{"formula": "Hf₂O₈TiZr", "sg": "#82", "xc": "GW (G0W0 from PBE)", "calculated bandgap energy [eV]": 5.38}
{"formula": "AlRuTi₂(110) surface", "sg": "#123", "case": "8.8-Å-thick slab", "xc": "DFT-PBEsol", "surface formation energy [J m⁻²]": 2.02}
{"formula": "Al₅Co₄Nb₃", "sg": "#6", "xc": "DFT-r2SCAN", "calculated bandgap energy [eV]": 0.00}
{"formula": "As₃Cs₄Sb₃", "sg": "#8", "xc": "PET-OMat-S (machine-learned potential)", "K0 [GPa]": 10}
{"formula": "MgNbO₆Ta(001) surface", "sg": "#113", "case": "9.2-Å-thick slab", "xc": "SevenNet-l3i5 (machine-learned potential)", "surface formation energy [J m⁻²]": 1.75}
{"formula": "BiZn(010) surface", "sg": "#61", "case": "7.9-Å-thick slab", "xc": "revPBE+D3(BJ)", "valence band maximum below the vacuum level [eV]": 4.15}
{"formula": "SnGeSeTe", "sg": "Pmc21", "xc": "DFT (LDA)", "remark": "doubtful", "average electron effective mass [m_0]": 0.16}
{"formula": "beta-N₄Si₃(0001) surface", "case": "5.8-Å-thick slab", "xc": "PET-OMAD-S+D3(BJ) (machine-learned potential)", "surface formation energy [J m⁻²]": 3.12, "experimental value": "N4Si3 (phase not stated): mean surface energy = 1.8 J/m² (clean powder surface)"}
{"formula": "Ba2CaB2O6", "sg": "C2/m", "case": "(100) surface, 12.6 Å film", "xc": "HSE06@PBE", "valence band maximum below the vacuum level [eV]": 5.32}
{"formula": "Ca₃F₈Pb", "sg": "#123", "case": "neutral F interstitial, 24-atom supercell", "xc": "AM05", "calculated largest energy gap near the Fermi level [eV]": 4.827, "calculated occupied-unoccupied gap [eV]": 0.000}
{"formula": "MoAl12", "sg": "Im-3", "case": "neutral Al vacancy, 26-atom cell, Mo-rich", "xc": "DFT (LDA)", "remark": "doubtful: it includes the strain energy of another functional's geometry", "E_f [eV]": 1.71}
{"formula": "Al₂Ti(001) surface", "sg": "#141", "case": "18.1-Å-thick slab", "xc": "DFT (LDA)", "electronic density of states at the Fermi level N(EF) [states/eV per atom]": 0.378}
{"formula": "Ba₂HfO₁₂Sc₄Zr", "sg": "#6", "xc": "DFT-PBEsol", "average electron effective mass [m_0]": 1.38}
{"formula": "Hf₄N₅Zr", "sg": "#166", "case": "neutral N-site vacancy (site 2 of 3), 40-atom supercell", "xc": "DFT-PBEsol", "mean outward displacement of first-shell atoms from the defect site [Å]": 0.034, "largest displacement magnitude among host-lattice atoms [Å]": 0.035}
{"formula": "Ti2Ni2GeSi", "sg": "P21/m", "xc": "PET-OMat-S (machine-learned potential)", "volume [Å³/atom]": 13.6}
{"formula": "PtZr", "case": "slab model of the (001) surface, roughly 8 angstroms thick", "xc": "DFT (LDA)", "density of states N(E) averaged over approximately EF ± 0.2 eV [states/eV per atom]": 0.811}